First-principles data

amorphous InGaZnO4, O atom (neighbours Zn at 1.93 Å (which has 5 O), Zn at 1.96 Å (4 O), Zn at 2.13 Å (4 O), In at 2.36 Å (6 O)), defect-free, quenched sample 8, 1 eV broadening, energy scale calibrated to ZnO's measured peak by LAK with a full core hole on r²SCAN geometries (remark: such values missed their lab check; a learned potential made the glass) => onset of the O K-edge absorption (where the cross-section reaches 0.25 Mb) 531.48 eV, centroid of the O K-edge absorption (over 528 to 548 eV) 538.42 eV, peak energy of the O K-edge absorption (1st of 3 peaks) 533.4 eV, peak energy of the O K-edge absorption (2nd of 3 peaks) 537.6 eV, peak energy of the O K-edge absorption (3rd of 3 peaks) 541.0 eV